First-principles data

When Na2KTlF6 in Fm-3m is calculated with GGA-PBEsol, the directionally averaged hole effective mass (harmonic mean) is 1.797 mₑ.
When hexagonal tantalum monoarsenide (TaAs) in P6̄m2 is calculated with GGA-PBE, the wavenumber of the lowest-lying optical phonon at the Brillouin zone centre (negative if imaginary) is 237.9 cm^-1.